When the second transition state in the aqueous cleavage of the B-N bond of B(OH)2-NHB(NH2)2 (a cluster model of boron nitride) by HF2⁻ (3 further explicit waters, etchant at 1 mol/L, associative path; at this point: 2 H transfers) is calculated with B3LYP-D4/C-PCM, the boron–nitrogen separation along the bond to the leaving group is 1.535 Å and the imaginary frequency (absolute value) is 166 cm⁻¹.
We ran DFT-HSE06 on Cu on Hf's site in HfZrO4 (space group Pc) (polar orthorhombic phase, Hf and Zr in alternate (001) planes, charge +1, spin 2, about C1 symmetry, nucleus: Cu with 6 O at 1.94 to 2.22 Å, part of the defect and with the most spin) (remark: transition-metal guests' couplings missed their lab check; this charge is never the stable one; a lower, rearranged state exists; the orbital term is left out, and may be large) and found that its b(⁶³Cu) in A∥ = a + 2b is 9.76 MHz.
When Hf in place of Al at the 180° domain wall on (21-30) in wurtzite AlN (an IDB* with a kink every 2½ cells, whose step moves those kinks, at +4% biaxial strain across the polar axis, charge +1, one defect per 83 Å² of wall) is calculated with LDA on r2SCAN+rVV10 geometries (remark: not checked against measurements; uncorrected for its images' field, which can attract the wall), the defect–domain-wall binding energy (positive = attractive) is 0.147 eV and the magnitude of ΔE between the domains on either side of the wall is 0.000 eV.
When SiMe2(NMe2)2 adsorbed on bare TiN(100) (intact molecule, surface coverage 0.86 nm^-2) is calculated with rev-vdW-DF2, the shortest bond from adsorbate N to surface Ti is 2.53 Å.
When the formation of the ZrCl3⁺/Br⁻ ion pair in electron collisions with free ZrCl3Br molecules is calculated with B2GP-PLYP-D3(BJ)//ωB97X-D3(BJ) (remark: not checked against measurements), the E_th (thermochemical, 0 K) is 8.90 eV.
We ran DFT-r2SCAN on a complex of a boron-for-gallium substitution and a fluorine-for-nitrogen substitution (B_Ga–F_N) in GaN (q = 0, C3v) and found that its F–B bond length at the defect is 1.440 Å and its total spin moment m_spin is 0 Bohr magnetons.
When an O atom (of a hydroxyl; neighbours Ga at 1.94 Å (which has 4 O), Zn at 2.04 Å (4 O); H at 0.970 Å; 0.97 Å from the defect) at interstitial H (charge +1; as a hydroxyl; nearest metals Ga at 2.5 Å, Zn at 2.5 Å, In at 3.0 Å, Ga at 3.4 Å and In at 3.4 Å) in a-In–Ga–Zn–O with cation ratio In:Ga:Zn = 1:4:1 is calculated with DFT-r2SCAN (remark: such values missed their lab check; a learned potential made the glass), the ¹⁷O quadrupolar coupling constant C_Q is -5.97 MHz and the EFG asymmetry parameter η is 0.57.
When a Zn atom (bonded to 4 O; 2.57 Å from the defect) at interstitial H (charge -1; as a hydroxyl; nearest metals Zn at 2.5 Å, Zn at 2.6 Å, Zn at 2.6 Å, In at 2.9 Å and In at 2.9 Å) in a-In–Ga–Zn–O with cation ratio In:Ga:Zn = 5:1:3 is calculated with DFT-r2SCAN (remark: not checked against measurements; a learned potential made the glass; metals trap two of the electrons, and in HSE06 such forms are almost never as stable as charge +1; includes a lasting rearrangement of the glass; without the cell's charged background, about 0.2 eV higher per unit of positive charge; with the core hole its sign may differ), the initial-state Zn 1s core-level shift (CLS) from the mean Zn binding energy in the defect-free film is 0.03 eV and the initial-state ΔBE(Zn 1s) vs. the same atom without the defect is -0.53 eV.
We ran HSE06 ΔSCF on r2SCAN geometries on a complex of a fluorine-for-carbon substitution and a vacant carbon site (F_C–Va_C) in 4H-SiC (space group P6_3mc, No. 186) (4H polytype, charge -1, on the C site with 4 Si at 1.89 Å, atom: C with 4 Si at 1.85 to 2.20 Å, 2.8 Å from the defect) (remark: such values missed their lab check) and found that its carbon 1s core-electron binding energy minus its value at the same site in the defect-free lattice is -0.86 eV and its C 1s XPS chemical shift vs. the mean of all carbon sites in the defect-free crystal is -0.88 eV.
We ran ωB97M(2)//PBE0-D3(BJ) on the gas-phase reaction Cd(OtBu)2 → Cd(OtBu) + OtBu (remark: not checked against measurements) and found that its DH_298 (bond dissociation enthalpy) is 297.6 kJ mol⁻¹.
We ran CCSD(T)//ωB97X-D3(BJ) on gaseous In(NMe3) (name: (trimethylamine)indium) (remark: not checked against measurements; more diffuse functions might bind the anion more; the ion is at best metastable) and found that its negative-ion vertical detachment energy is 0.07 eV.
When the recoil ejection of GeH from the surface of Si0.5Ge0.5(100), with OH on each dimer's Si and H on its Ge, on alternate sides of the row (kick along the outward normal to the group GeH as a whole, which has 1 Ge-Ge and 2 Ge-Si bonds to the surface and whose Ge lies 2.12 Å below the highest atom, 1.22 nm² cell at 0 K, one trajectory after a recoil of 8.166 eV) is calculated with r2SCAN molecular dynamics, the potential energy change ΔV at 144.74 fs along the trajectory is 5.99 eV and the potential energy change ΔV at 182.16 fs along the trajectory is 6.38 eV.
We ran DFT-r2SCAN on an O atom (of a hydroxyl; neighbours Zn at 2.05 Å (which has 4 O), Zn at 2.06 Å (4 O), Zn at 2.08 Å (5 O); H at 0.985 Å; 0.98 Å from the defect) at interstitial H (charge +1; as a hydroxyl; nearest metals Zn at 2.5 Å, Zn at 2.5 Å, Zn at 2.6 Å, Zn at 2.6 Å and Zn at 2.6 Å) in amorphous In-Zn oxide (In:Zn = 1:3) (remark: not checked against measurements; a learned potential made the glass; includes a lasting rearrangement of the glass; without the cell's charged background, about 0.2 eV higher per unit of positive charge; with the core hole its sign may differ) and found that its initial-state O 1s core-level shift (CLS) from the mean O binding energy in the defect-free film is 0.70 eV and its initial-state ΔBE(O 1s) vs. the same atom without the defect is 0.89 eV.
We ran LAK on r2SCAN geometries on an In atom (bonded to 6 O; 2.70 Å from the defect) at an O vacancy holding two H (charge +2; as one H on metal and a hydroxyl; the missing O was bonded to 1 In, 1 Ga and 2 Zn; nearest metals Ga at 1.8 Å, Zn at 2.1 Å, In at 2.3 Å, Zn at 2.5 Å and Zn at 3.3 Å) in melt-quenched amorphous InGaZnO4 (quench rate 270 K/ps) (remark: such values missed their lab check, which had only other elements; a learned potential made the glass) and found that its ¹¹⁵In NQCC (C_Q) is 247 MHz.
We ran transition-state theory on r2SCAN+rVV10 on the reaction N-H* + Hf(NMe2)4 → N-Hf(NMe2)3* + HNMe2 (Hf(NMe2)4 = tetrakis(dimethylamido)hafnium) at a full inhibitor layer of acetylacetone (enol) (bound by Hacac + NH2* → C5H7O2* + NH3; 3.4 per nm²) on amorphous Si3N4 with 4.3 NH2 and 4.3 NH per 100 Å² of surface (in-plane cell area 1.16 nm², pressure of the gas 10 Pa) (remark: not checked against measurements; from a constrained structure, not a true saddle; its edge-sharing tetrahedra may be unusually reactive; one patch of a glass that a learned potential made; the slab has a lower form; with estimated vibrations) and found that its log10 of the forward prefactor in s⁻¹ at 250 °C, with the adsorbed state as the initial state is 13.1 and its log10 of the forward rate constant from the adsorbed state (s⁻¹) at 250 °C is -43.3.
When polar orthorhombic (Pca21) HfO2 with Ba on 9.38% of the cation sites and compensating vacancies on 4.69% of the O sites (0 GPa, Hf29Ba3O61 quasirandom supercell, single configuration) is calculated with r2SCAN+rVV10 (remark: a more distorted form of the stress-free polar phase is lower), the mean net Bader charge of Ba is 1.52 e, the mean net Bader charge of Hf is 2.71 e and the mean net Bader charge of O is -1.36 e.
We ran r2SCAN+rVV10//rev-vdW-DF2 on the reaction TiBr4(g) + 1/2 Si2Cl6(g) + 7/2 H2(g) → TiSi(s) + 4 HBr(g) + 3 HCl(g) (remark: this method missed its lab check, putting depositions too far uphill) and found that its reaction energy from total electronic energies is 5.79 eV, its reaction Gibbs energy at 200 °C with all gaseous species at partial pressures of 1 bar is 4.33 eV, its reaction Gibbs energy at 300 °C with all gaseous species at partial pressures of 1 bar is 4.04 eV and its reaction Gibbs energy at 400 °C with all gaseous species at partial pressures of 1 bar is 3.76 eV.
When the cleavage of the Si–Si bond in the Si cluster model Si(SiH3)(OH)2-SiH3 by aqueous H2F3⁻ (3 additional explicit water molecules, 1 M etchant, associative pathway, not the lowest path found) is calculated with ωB97M-V/SMD//B3LYP-D4 (remark: this method missed its lab check), the Gibbs free energy barrier at 25 °C (largest rise from the reactants or any preceding minimum) is 59.0 kJ mol⁻¹.
We ran scalar-relativistic r2SCAN on an isolated pair of neutral H and Cd atoms (lowest electronic state found, spin-unrestricted) and found that its spin-squared expectation value ⟨S²⟩ at 0.6 Å is 0.76, its spin-squared expectation value ⟨S²⟩ at 0.7 Å is 0.76, its spin-squared expectation value ⟨S²⟩ at 0.8 Å is 0.75, its spin-squared expectation value ⟨S²⟩ at 0.9 Å is 0.75, its spin-squared expectation value ⟨S²⟩ at 1 Å is 0.75 and its spin-squared expectation value ⟨S²⟩ at 1.1 Å is 0.75.
When wurtzite AlN with Be on 4.17% of the cation sites and O on 4.17% of the anion sites (stress-free, one quasi-random Al46Be2N46O2 cell, single domain) is calculated with DFT-PBEsol (remark: not checked against measurements), the elastic stiffness C11 is 362 GPa, the elastic stiffness C12 is 129 GPa, the elastic stiffness C13 is 104 GPa, the elastic stiffness C33 is 349 GPa and the elastic stiffness C44 is 109 GPa.
When cleavage fracture on a (111) plane decorated with In_Cu substitutional defects in cubic Cu (space group Fm-3m, No. 225) (1 In per 4 primitive in-plane unit cells (planar density 4.52 × 10¹⁴ cm⁻²), electrically neutral cell, fracture plane between layers initially 2.06 Å apart) is calculated with r2SCAN+rVV10 on r2SCAN geometries (remark: not checked against measurements), the relaxed work of separation W_sep (both surfaces combined) is 2.75 J/m².
We ran a collision-limit estimate on ωB97M-V//PBE0-D3(BJ) on the gas-phase reaction TiCp(OMe)3 → Ti(OMe)3 + Cp (remark: not checked against measurements; unsure, as CCSD(T) disagrees) and found that its log10 of an upper bound on the high-pressure rate constant in s⁻¹ at 200 °C is -8.6, its log10 of an upper bound on the high-pressure rate constant in s⁻¹ at 300 °C is -3.2 and its log10 of an upper bound on the high-pressure rate constant in s⁻¹ at 400 °C is 0.5.
We ran transition-state theory on r2SCAN+rVV10 on the reaction Si-O + HF → Si-F + H-O of one molecule with one Si-O bond in borosilicate glass with a 4:15 molar ratio of boron to silicon (model composition Si30B8O72) (a single typical 1.63 Å bond between the attacked Si (bound to 4 O) and the leaving O (bound to 2 Si, bond angle 126°)) (remark: not checked against measurements; the glass is a bond-switching model; the highest of 2 saddles; no tunnelling or back reaction) and found that its log10 of the pre-exponential factor in s⁻¹ at 25 °C, including the zero-point contribution is 12.7, its log10 of the reaction rate constant k in s⁻¹ at 400 °C, starting from the molecular precursor state beside the bond is 2.2, its log10(r/s⁻¹) for the per-bond rate r at 400 °C and an equilibrium gas pressure of 1 bar is -1.8, its log10 of the pre-exponential factor in s⁻¹ at 400 °C, including the zero-point contribution is 12.1, its log10 of the reaction rate constant k in s⁻¹ at 900 °C, starting from the molecular precursor state beside the bond is 6.1 and its log10(r/s⁻¹) for the per-bond rate r at 900 °C and an equilibrium gas pressure of 1 bar is 1.3.
We ran optB88-vdW//rev-vdW-DF2 on the surface reaction SiH3I* → SiH3* + I* on the Ni-terminated δ-Ni2Si(100) surface (axes b < a < c) (remark: the same calculation in rev-vdW-DF2 missed its lab check; it probably has a faster way to split) and found that its activation barrier relative to the adsorbed reactant is 0.30 eV and its transition-state energy relative to the gas-phase reactant is -1.82 eV.
When Al on N's site in wurtzite AlN (space group P63mc) (charge +1, spin 3/2, about C3v symmetry, nucleus: Al with 3 N at 1.85 to 1.86 Å and 1 Al at 2.37 Å, 2.37 Å from the atom with the most spin, mean of 3 alike) is calculated with DD-PBE0 on HSE06 geometries, the aluminum-27 nuclear quadrupole coupling eQV_zz/h is 8.43 MHz and the net spin within the atom's Voronoi cell is 0.243 electrons.
When a free-standing (100) film of 6 cation layers cut from β (C2/m) Ga2O3 (indexed on a 12.2 × 3.0 × 5.8 Å cell, 2×1 cell, with 2 HF taken up on each face per 35 Å² cell) is calculated with one-shot HSE06 on r2SCAN+rVV10 orbitals and geometries (remark: not checked against measurements), the surface energy per unit area (mean of both faces, relative to the crystal and free HF at 0 K) is -0.25 J/m², the energy relative to the bulk β (C2/m) phase and free HF at 0 K is -46.8 meV per cation and the ΔE per adsorbed HF with respect to the clean film (negative when adsorption is favored) is -0.874 eV.
We ran DFT-r2SCAN on an O atom (bonded to 1 In and 3 Zn at 1.93 to 2.19 Å) in a-In–Ga–Zn–O with cation ratio In:Ga:Zn = 1:3:6 (defect-free quenched configuration #4) (remark: such values missed their lab check; a learned potential made the glass) and found that its ¹⁷O quadrupolar coupling constant C_Q is -1.81 MHz and its EFG asymmetry parameter η is 0.79.
We ran DFT-PBEsol on F at the coincidence-site-lattice interface Cu(111)/bcc Ta(110) (interfacial solute density of one atom per 0.78 nm², 14:10 surface cells in coincidence at 10.2°, tantalum layer strained by 3.1% and -2.7%) (remark: not checked against measurements; an idealized interface, with no sites tried inside the Ta) and found that its E_seg,min (from a bulk Cu substitutional site, negative if bound) is -1.69 eV.
We ran LAK + Landauer transport on Co substituting for Al at the Σ5 (210)[001] symmetric tilt grain boundary in L12 Al3Sc (solute coverage of 0.89 nm⁻²) (remark: the same calculation in r2SCAN missed its lab check on pure metals' clean boundaries; may not be converged) and found that its solute-induced increase in specific grain boundary resistance is 0.59 fΩ m², its RA is 2.15 fΩ m², its mean electron reflectance is 55.3 % and its Landauer G/A is 0.2568 ×10¹⁵ S/m².
When an isolated pair of neutral S and Ga atoms (lowest electronic state found, relative to the separate atoms) is calculated with scalar-relativistic ωB97M-V (remark: not checked against measurements), the potential energy of interaction with the atoms 0.5 Å apart is 972.3 eV, the potential energy of interaction with the atoms 0.6 Å apart is 540.4 eV, the potential energy of interaction with the atoms 0.7 Å apart is 302.4 eV, the potential energy of interaction with the atoms 0.8 Å apart is 178.5 eV, the potential energy of interaction with the atoms 0.9 Å apart is 110.9 eV and the potential energy of interaction with the atoms 1 Å apart is 71.09 eV.
We ran DFT-r2SCAN on an In atom (bonded to 6 O at 2.02 to 2.64 Å) in a-In–Ga–Zn–O with cation ratio In:Ga:Zn = 1:1:2 (defect-free quenched configuration #5) (remark: such values missed their lab check, which had only other elements; a learned potential made the glass) and found that its ¹¹⁵In NQCC (C_Q) is -288 MHz and its EFG asymmetry parameter η is 0.43.
We ran HSE06 on r2SCAN+rVV10 geometries on Sr-substituted TiO2 in the brookite phase (1 Sr replacing Ti, 1 O vacancy, 16-f.u. cell) (fully optimized lattice, most stable atomic arrangement found) (remark: the same calculation in r2SCAN+rVV10 missed its lab check; the rutile cell is partly reconstructed; the rutile cell can't hold a distortion that may lower it; the brookite cell is partly reconstructed; these methods wrongly put other TiO2 phases below rutile; the brookite cell's phonons weren't tested) and found that its ΔE_tot w.r.t. the rutile-type phase is -70.9 meV per formula unit.